Simulation summary

A Ga atom (neighbours O at 1.85, 1.92, 1.92 and 2.04 Å; H at 1.71 Å; nearest metal Ga at 2.91 Å; 1.71 Å from the defect) at interstitial H (charge -1; as H on metal; nearest metals Ga at 1.7 Å, In at 1.8 Å, Ga at 2.3 Å, In at 2.8 Å and Ga at 3.6 Å) in amorphous In-Ga oxide (In:Ga = 1:5) was studied in HSE06 on r2SCAN geometries (remark: such values missed their lab check; a learned potential made the glass; usually not the lowest form at this charge), where its ⁷¹Ga C_Q equals 9.8 MHz and its EFG asymmetry parameter η equals 0.30.